Simulation summary

GaAl2N3 (Cc) | DFT (PBEsol) | formation energy -1.2 eV per atom
Rh4CoNi5 (C2/m) | r2SCAN+rVV10 (remark: doubtful: it includes the strain energy of another functional's geometry) | formation energy 0.0 eV per atom
MgCu2Zn4 (I4/mmm) | HSE06 hybrid DFT (remark: doubtful: it includes the strain energy of another functional's geometry) | formation energy -0.1 eV per atom
VZn3Pt5 (Imm2) | vdW-DF2 (remark: doubtful: it includes the strain energy of another functional's geometry) | formation energy -0.3 eV per atom
CuAsSe2 (Pnma) | optB86b-vdW (remark: doubtful: it includes the strain energy of another functional's geometry) | formation energy -0.1 eV per atom; vs expt.: CuAsSe2 (phase not stated): formation enthalpy -73.8 kJ/mol (298 K, EMF)
ordered MnCo4Al2.5In0.5 (P2/m) | r2SCAN meta-GGA | formation energy -0.3 eV per atom
Ag2Al6As3PTe4 (Fmm2) | DFT (PBEsol) | formation energy -0.3 eV per atom
ordered ZrW0.5Mo1.5 (R-3m) | DFT-LDA (remark: doubtful: it includes the strain energy of another functional's geometry) | formation energy -0.1 eV per atom
CaAu3Zn3 (P63/m) | DFT (PBEsol) | formation energy -0.4 eV per atom
Sr3Ga2As4 (C2/c) | DFT (PBEsol) | formation energy -0.9 eV per atom
Zr2RuGa3 (P63/mmc) | vdW-DF3-opt2 (remark: doubtful: it includes the strain energy of another functional's geometry) | formation energy -0.6 eV per atom
Cu2ZrF8 (I422) | r2SCAN+D3(BJ)-ATM | formation energy -2.8 eV per atom
LaPtGe2 (Cmcm) | PET-OMAD-S (machine-learned potential) | formation energy -1.0 eV per atom
V2WSi6 (C222) | SCAN (remark: doubtful: it includes the strain energy of another functional's geometry) | formation energy -0.4 eV per atom
ZrTaW2C4 (P21/m) | r2SCAN meta-GGA | formation energy -0.4 eV per atom
Pt2CoPdNi4Si4 (I4mm) | HSE06 hybrid DFT | formation energy -0.6 eV per atom
ordered InP0.2As0.8 (I4/mmm) | WC (remark: doubtful: it includes the strain energy of another functional's geometry) | formation energy -0.1 eV per atom
MgLu3Rh3Zn2 (Amm2) | DFT (PBEsol) | formation energy -0.7 eV per atom
ordered Mn4OsSi0.5Ge0.5 (C2/m) | SevenNet-0 (machine-learned potential) | formation energy -0.1 eV per atom
Ca3PdAl3Ge2 (P-62m) | HSE06 hybrid DFT (remark: doubtful: it includes the strain energy of another functional's geometry) | formation energy -0.7 eV per atom
CaNi4Sn6 (I-42m) | PET-OMat-S (machine-learned potential) | formation energy -0.3 eV per atom
CoNi2Sn4 (C2/m) | DFT (PBEsol) | formation energy -0.2 eV per atom
SnS (I4/m) | PET-OMAD-S (machine-learned potential) | formation energy -0.4 eV per atom; vs expt.: SnS (Pnma): formation enthalpy -100 kJ/mol (298 K)
Sr2Ag2ZrSe3S2 (C2/m) | r2SCAN meta-GGA | formation energy -1.5 eV per atom